Simulation summary

formula & symmetry & case & method & remark & result \\
\hline
sinoite (Si$_{2}$N$_{2}$O) & - & Si-site Sb, defect charge of -1 & DFT-r2SCAN & such values missed their lab check & initial-state N 1s BE shift vs. pristine bulk (one atom at 2.1 Å from the defect center, lower-valued of 2 distinct environments there) -1.84 eV; N 1s BE shift vs. defect-free bulk in the initial-state approximation (single atom 2.1 Å from the defect centre, higher-valued of 2 environments at this distance) -0.92 eV; initial-state O 1s core-level shift ΔE$_{B}$ with respect to the perfect crystal for the atom at 2.1 Å from the defect centre -1.91 eV; initial-state N 1s core-level shift ΔE$_{B}$ with respect to the perfect crystal for the atom at 2.2 Å from the defect centre -0.98 eV; initial-state ΔBE(Si 2p) w.r.t. perfect crystal (one atom at r = 3.0 Å from defect center, 3rd highest value of 3 site types at this r) -1.06 eV; silicon 2p initial-state chemical shift in binding energy, referenced to the perfect lattice, for the atom with the 2nd highest value among 3 distinct kinds lying 3.0 Å from the centre of the defect -0.95 eV \\
beta-Si$_{3}$N$_{4}$ & - & C interstitial defect, defect charge of +2 & DFT-r2SCAN & such values missed their lab check & initial-state N 1s core-level binding-energy shift relative to the perfect crystal, averaged over 2 atoms 1.4 Å from the defect center 3.79 eV; initial-state N 1s BE shift vs. pristine bulk (one atom at 2.3 Å from the defect center, lower-valued of 2 distinct environments there) 1.26 eV; N 1s BE shift vs. defect-free bulk in the initial-state approximation (single atom 2.3 Å from the defect centre, higher-valued of 2 environments at this distance) 1.84 eV; initial-state N 1s core-level binding-energy shift relative to the perfect crystal, averaged over 2 atoms 2.7 Å from the defect center 0.98 eV; initial-state N 1s core-level shift ΔE$_{B}$ with respect to the perfect crystal for the atom at 3.1 Å from the defect centre 1.23 eV; initial-state N 1s core-level shift ΔE$_{B}$ with respect to the perfect crystal for the atom at 3.4 Å from the defect centre 1.13 eV \\
wurtzite AlN & P63mc & B on Al's site next to interstitial N, charge +3 & DFT-r2SCAN & such values missed their lab check & initial-state N 1s core-level shift ΔE$_{B}$ with respect to the perfect crystal for the atom at 0.7 Å from the defect centre 7.93 eV; initial-state N 1s core-level shift ΔE$_{B}$ with respect to the perfect crystal for the atom at 1.7 Å from the defect centre 4.95 eV; average initial-state N 1s core-level shift (CLS, binding-energy scale) from pristine bulk for 2 atoms in the shell 1.8 Å from the defect center, lower in value of the shell's 2 environments 2.50 eV; N 1s BE shift vs. defect-free bulk in the initial-state approximation (single atom 1.8 Å from the defect centre, higher-valued of 2 environments at this distance) 4.51 eV; initial-state N 1s core-level shift ΔE$_{B}$ with respect to the perfect crystal for the atom at 3.1 Å from the defect centre 1.41 eV; initial-state N 1s core-level shift ΔE$_{B}$ with respect to the perfect crystal for the atom at 3.7 Å from the defect centre 1.08 eV \\
wurtzite GaN & P63mc & Si on Ga's site next to a vacancy of Ga, charge -2 & DFT-r2SCAN & such values missed their lab check & initial-state N 1s core-level shift ΔE$_{B}$ with respect to the perfect crystal for the atom at 1.2 Å from the defect centre -1.79 eV; initial-state N 1s core-level binding-energy shift relative to the perfect crystal, averaged over 2 atoms 2.4 Å from the defect center -0.29 eV; initial-state N 1s BE shift vs. pristine bulk (one atom at 2.7 Å from the defect center, lower-valued of 2 distinct environments there) -2.25 eV; N 1s BE shift vs. defect-free bulk in the initial-state approximation (single atom 2.7 Å from the defect centre, higher-valued of 2 environments at this distance) -2.18 eV; initial-state N 1s core-level shift ΔE$_{B}$ with respect to the perfect crystal for the atom at 3.3 Å from the defect centre -0.28 eV; initial-state N 1s core-level shift ΔE$_{B}$ with respect to the perfect crystal for the atom at 3.5 Å from the defect centre -2.24 eV \\
h-BN & - & complex formed by a H interstitial defect and a H interstitial defect, using measured cell parameters, net charge 0 & DFT-r2SCAN & such values missed their lab check & initial-state N 1s core-level binding-energy shift relative to the perfect crystal, averaged over 2 atoms 2.4 Å from the defect center 0.01 eV; initial-state N 1s core-level binding-energy shift relative to the perfect crystal, averaged over 4 atoms 2.5 Å from the defect center -0.03 eV \\